DFT results

formula; space group; theory; remark; mixing enthalpy with respect to Cmmm Pb4SeTe3 and Cmmm Pb4SeS3 [meV atom⁻¹]
Pb4SeTe2S; #65; DFT-PBEsol; doubtful: the cell and its end members may not have kept one structure; 49.93
Pb4SeTeS2; #65; hybrid DFT (HSE06); doubtful: it includes the strain energy of another functional's geometry; 41.89